First-principles data

InScN2 (P-4m2) by LDA -> calculated E$_g$ 1.4 eV
TiCoGe (P$\bar{6}$2m), -1.5% biaxial strain in the (0001) plane by PBE (remark: doubtful: the average over energy may be far from the value at the Fermi level itself, and can even change the other way) -> near-Fermi-level density of states (DOS, window half-width ≈ 0.2 eV) 0.765 states/eV per atom, spin polarization near the Fermi level 6.04 %
Co$_4$NiGe (P$\bar{6}$m2) by r2SCAN -> volume per atom 11 A^3/atom
Mg2Cd6S3Se5 (Cm), -1% biaxial strain in the (001) plane by PBE -> calculated E$_g$ 0.9 eV